DFT results

r2SCAN ΔSCF on HSE06 geometries predicts that a Si atom (bonded to 3 O at 1.64 to 1.65 Å and 1 Si at 2.42 Å; 1.5 Å from the defect's centre; 1.3 Å into the amorphous SiO2 from the interface) at an O vacancy (charge 0; 2.6 Å into the amorphous SiO2 from the interface) in a stack of SiO2 on Si(001) under 1.5% biaxial tension (remark: atoms' shifts narrowly missed their lab check; one small model of the interface; the frozen core made Si's shifts 12% too large in test molecules) has a Si 2p binding energy shift with respect to the same atom without the defect of -0.69 eV.